Simulation summary

With RPBE, we obtain for a (001)-oriented surface of Rb2Ag2PdTe3 in P21/m, #11 (remark: on (001), next to Rb and Te) a RPBE energy of O2 fragments coadsorbed on neighboring sites of -1.27 eV.